When the band of the O-H stretch of weakly hydrogen-bonded OH bonded to Si (the higher in wavenumber of 2 such; 3 modes per cell) at the reacting site before the step O-H* + HfBr4 → O-HfBr3* + HBr on SiO₂(101) (α-cristobalite, 4.9 single silanols/nm²) (1.6 nm² per periodic cell) is calculated with r2SCAN+rVV10 (remark: such values missed their lab check in r2SCAN+rVV10; rough for a hydrogen-bonded group), the Morse-corrected vibrational frequency is 3582 cm-1.